According to r2SCAN, tin-site zinc in hexagonal Cu3Sn (P63/mmc, No. 194) (substituted fraction x = 1/6) has a density of states within about 0.4 eV of the Fermi level of 0.274 states/eV per atom. At the PBEsol level, a neutral silicon-site vacancy (next to 3 C) in trigonal CSi3 (P3m1, No. 156) (36-atom cell, C-rich growth conditions) shows a formation energy of 1.6 eV. According to PBE, the (001) surface of rock-salt ZrC (Fm-3m) (14.1 Å film) has a mean distance to the nearest neighbour of 2.303 Å, a distance between the film's outermost nuclei of 11.74 Å and a shortest distance between two atoms of 2.240 Å. According to HSE06, tetragonal TaAs(100) surface (I41md, No. 109) (3.5 Å thick film) (remark: doubtful: the step to a band edge, which was taken from another method's bands, may not hold here) has an electron affinity of 4.6 eV.